MnNiAs (space group P-62m) by r²SCAN => ΔHf -0.40 eV/atom
monoclinic OsSbS (space group P2_1/c, monoclinic), (010) face by r2SCAN+rVV10 => E_surf 1.49 J/m^2